DFT results

At the transition-state theory on ωB97M-V//r2SCAN+rVV10 level, the reaction Hf(NEtMe)4 → HfC12H32N4(H)* (in which the surface's O-H bond parts, with what it took from the surface in brackets; Hf(NEtMe)4 = tetrakis(ethylmethylamido)hafnium) at a full inhibitor layer of butanethiol (bound by BuSH + OH* → C4H9S* + H2O; 3.3 per nm²), less one molecule per cell, on a-HfO2 slab with 6.7 surface OH per nm² (1.19 nm² cell, gas at 10 Pa) (remark: not checked against measurements; from a constrained structure, not a true saddle; one patch of a glass that a learned potential made; the product can fall back, so it assumes a further step that takes 1 s; with estimated vibrations) shows a log10 of the net rate per site in s⁻¹, ignoring competing reactions (150 °C) of 3.7, a log10 of the net rate per site in s⁻¹, ignoring competing reactions (250 °C) of -0.4 and a log10 of the net rate per site in s⁻¹, ignoring competing reactions (350 °C) of -3.2.
At the r2SCAN+rVV10 level, the reaction [C2H6N]* + MoO2Br2 → Br* + [C2H6N]MoO2Br* at a full inhibitor layer of bis(dimethylamino)dimethylsilane (bound by SiMe2(NMe2)2 → SiC4H12N* + C2H6N*; 1.3 per nm²) on bare W(110) (1.48 nm² cell) shows a reacting Mo-N distance at the transition state of 3.14 Å, a reacting Mo-Br distance at the transition state of 3.51 Å and a reacting Br-W distance at the transition state of 2.61 Å.
At the transition-state theory on optB88-vdW//r2SCAN+rVV10 level, the reaction [C2H5O]* + Mo(cht)(CO)3 → [C2H5O]Mo(cht)(CO)2* + CO (Mo(cht)(CO)3 = tricarbonyl(cycloheptatriene)molybdenum) at a full inhibitor layer of ethanol (bound by EtOH → C2H5O* + ½ H2; 6.7 per nm²) on TiN(100) (clean surface) (1.78 nm² cell, gas at 10 Pa) (remark: not checked against measurements; from a constrained structure, not a true saddle; its electronic state is in doubt; with estimated vibrations) shows a log10 of the rate constant of the reaction from the adsorbed state in s⁻¹ (250 °C) of -35.5.
At the transition-state theory on r2SCAN+rVV10 level, the reaction Hf(NMe2)4 → Hf(NMe2)3* + NMe2* (Hf(NMe2)4 = tetrakis(dimethylamido)hafnium) at a full inhibitor layer of 1,2-ethanedithiol (bound by ethanedithiol → C2H5S2* + ½ H2; 3.2 per nm²), less one molecule per cell, on bare Ru(0001) slab (1.57 nm² cell, gas at 10 Pa) (remark: not checked against measurements; an unconfirmed saddle; the inhibitors move aside, over an unknown barrier; the product can fall back, so it assumes a further step that takes 1 s; with estimated vibrations) shows a log10 of the net rate per site in s⁻¹, ignoring competing reactions (150 °C) of -13.2, a log10 of the net rate per site in s⁻¹, ignoring competing reactions (250 °C) of -14.5 and a log10 of the net rate per site in s⁻¹, ignoring competing reactions (350 °C) of -15.4.
At the transition-state theory on optB88-vdW//r2SCAN+rVV10 level, H2 adsorbed on methylated amorphous SiO2 (a model of SiOCH), with 2.8 Si-CH3 and 1.4 OH per nm², carrying the product of O-H* + Mo(PhEt)2 → O-Mo(PhEt)(PhEt·H)* (1.45 nm² cell) (remark: not checked against measurements; one patch of a glass that a learned potential made; the precursor's own reaction is doubtful; the slab may have a lower form) shows a log10 of the rate constant of molecular desorption in s⁻¹ (150 °C) of 12.8, a log10 of the rate constant of molecular desorption in s⁻¹ (250 °C) of 12.8, a log10 of the rate constant of molecular desorption in s⁻¹ (350 °C) of 12.8 and a log10 of the rate constant of molecular desorption in s⁻¹ (450 °C) of 12.8.